Calculated properties

Q: What does one-shot HSE06 on r2SCAN+rVV10 orbitals and geometries give for a free-standing (111) slab of polar orthorhombic (Pca21) HfO2 with 5 cation layers (bulk polarization along c, 1×2 supercell, OH⁻ on the positive termination and H⁺ on the negative one, each at a coverage of 3 per 90 Å² cell) (remark: not checked against measurements; includes the effect of the field from its faces' net charge)?
A: The slab energy in excess of the bulk crystal and free H2O at 0 K, divided by the total area of both surfaces is 0.930 J/m^2, the total energy referenced to the bulk monoclinic (P21/c) crystal and isolated H2O molecules at T = 0 K is 332.6 meV per cation and the E(products) − E(reactants) per pair of charges put on the faces when the bare slab takes up H2O is -1.595 eV.

Task: estimate the r2SCAN+rVV10 result for a free-standing (001) film of 7 cation layers cut from polar orthorhombic (Pca21) ZrO2 (polar axis c, bare, faces named by its polarization as cut) (remark: not checked against measurements; the film left that phase as it relaxed, and what it became depends on the search).
Answer: slab energy in excess of the bulk crystal divided by the total area of both surfaces 1.810 J/m^2, ΔE_tot w.r.t. the bulk P21/c phase 465.6 meV per cation and difference in vacuum energy level, positively poled face minus negatively poled face 0.04 eV